First-principles data

Sn3S4Te2 [#156], (0001) biaxial strain, ε = +1%; rev-vdW-DF2; average DOS within approximately ±0.2 eV of the Fermi level: 0.335 states/eV per atom; energy relative to the unstrained structure: 1.513 meV atom⁻¹; mean biaxial stress (tension positive): 1.013 GPa
LiGe2 [R-3m]; r2SCAN; average DOS within approximately ±0.2 eV of the Fermi level: 0.324 states/eV per atom; mean magnitude of the group velocity on the Fermi surface: 7.067 10⁵ m/s; G_VRH: 28.88 GPa; isotropic Young's modulus in the Voigt–Reuss–Hill (VRH) scheme: 68.50 GPa; elastic constant C11: 113.2 GPa; elastic constant C12: 28.98 GPa